Simulation summary

Buckingham (force field) gives TiO2 (P3_121) (+2% biaxial strain parallel to (0001), zero out-of-plane strain) an energy relative to the unstrained cell of 7.937 meV/atom and a mean in-plane stress, positive in tension of 2.886 GPa.

PET-OMat-S+D3(BJ) (machine-learned potential) gives Zr2SrBaO6 (P4/mmm) (+1.2% equibiaxial strain in (001)) an energy relative to the unstrained cell of 4.418 meV/atom and a mean in-plane stress, positive in tension of 3.943 GPa.